First-principles data

diamond cubic Si [Fd-3m], B on Si's site next to interstitial C, in its lowest form at each charge
functional: HSE06
remark: a charge isn't stable at this strain
ε(0/-1) − E_VBM at -2% (001) biaxial strain, lowest-energy orientation: 0.914 eV
ε(0/-1) − E_VBM at +2% (001) biaxial strain, lowest-energy orientation: 0.862 eV
ε(0/-1) − E_VBM for the lowest-energy orientation under [110] uniaxial stress at +1% strain: 1.059 eV

ZB GaAs, N-for-As substitution neighboring a vacancy on the As sublattice, lowest formation energy configuration for each q
functional: HSE06
remark: a charge isn't stable at this strain
ε(+3/+1) − E_VBM at -2% (001) biaxial strain, lowest-energy orientation: -0.179 eV
ε(+3/+1) − E_VBM for the lowest-energy orientation under [110] uniaxial stress at -1% strain: -0.019 eV

zinc-blende Si₀.₅Ge₀.₅, Pd-for-Si substitution, ordered alloy, ground-state structure in each charge state
functional: HSE06
remark: the same atoms are lower as another defect; the spin is unsure; a charge isn't stable at this strain; not checked against measurements
ε(+1/0) − E_VBM at -2% (001) biaxial strain, lowest-energy orientation: -0.043 eV